Computed values

crystal, symmetry, method, remark, result
Li2CaMgAl2N4, P21/c, r²SCAN, -, volume 11.1 Å³ per atom
hexagonal CsCo4O8, P63/mmc, r²SCAN, the magnetic order is undecided, net magnetic moment 0.08 μB per atom